First-principles data

* InGaZnO4 in a low-density amorphous state at 5.24 g/cm³, Ga atom (neighbours O at 1.80, 1.82 and 1.84 Å; H at 1.70 Å; nearest metal Ga at 3.11 Å; 1.7 Å from the defect) at an O vacancy holding one H (charge +1; as H on metal; the missing O was bonded to 2 Ga and 2 Zn; nearest metals Ga at 1.8 Å, Ga at 1.9 Å, Zn at 2.6 Å, Zn at 3.3 Å and Zn at 3.6 Å): LAK on r²SCAN geometries (remark: such values missed their lab check; a learned potential made the glass) quadrupole coupling C_Q of ⁷¹Ga -19.3 MHz, field-gradient asymmetry η 0.74
* amorphous Ga2O3, Ga atom (bonded to 6 O; 3.88 Å from the defect) at an O vacancy holding one H (charge -1; as H on metal; the missing O was bonded to 3 Ga; nearest metals Ga at 1.6 Å, Ga at 1.6 Å, Ga at 2.1 Å, Ga at 3.3 Å and Ga at 3.4 Å): r2SCAN (remark: such values missed their lab check; a learned potential made the glass; metals trap two of the electrons, and in HSE06 such forms are almost never as stable as charge +1) quadrupole coupling C_Q of ⁷¹Ga -12.7 MHz, field-gradient asymmetry η 0.34
* amorphous oxide with a metal composition of In:Ga:Zn = 1:3:6, Ga atom (neighbours O at 1.82, 1.83 and 1.91 Å; H at 1.60 Å; nearest metal Zn at 2.97 Å; 1.6 Å from the defect) at interstitial H (charge -1; as H on metal; nearest metals Ga at 1.6 Å, Zn at 2.0 Å, Zn at 2.1 Å, Zn at 3.2 Å and Zn at 3.3 Å): r2SCAN (remark: such values missed their lab check; a learned potential made the glass; usually not the lowest form at this charge) quadrupole coupling C_Q of ⁷¹Ga 16.3 MHz, field-gradient asymmetry η 0.62
* amorphous oxide with a metal composition of In:Ga:Zn = 1:3:2, Ga atom (bonded to 4 O at 1.82 to 1.85 Å), defect-free, quenched sample 4: r2SCAN (remark: such values missed their lab check; a learned potential made the glass) quadrupole coupling C_Q of ⁷¹Ga -11.7 MHz, field-gradient asymmetry η 0.80
* amorphous oxide with a metal composition of In:Ga:Zn = 2:3:1, Ga atom (bonded to 4 O; 3.98 Å from the defect) at an O vacancy holding one H (charge +1; as H on metal; the missing O was bonded to 2 In, 1 Ga and 1 Zn; nearest metals Ga at 1.8 Å, In at 2.1 Å, Zn at 2.5 Å, In at 2.5 Å and In at 3.6 Å): LAK on r²SCAN geometries (remark: such values missed their lab check; a learned potential made the glass) quadrupole coupling C_Q of ⁷¹Ga 12.4 MHz
* amorphous In-Ga-O with In:Ga = 1:5, Ga atom (bonded to 4 O; 3.78 Å from the defect) at an O vacancy holding one H (charge -1; as H on metal; the missing O was bonded to 3 Ga; nearest metals Ga at 1.6 Å, In at 1.8 Å, Ga at 2.1 Å, Ga at 3.1 Å and Ga at 3.4 Å): HSE06 on r²SCAN geometries (remark: such values missed their lab check; a learned potential made the glass; metals trap two of the electrons, and in HSE06 such forms are almost never as stable as charge +1) quadrupole coupling C_Q of ⁷¹Ga -17.6 MHz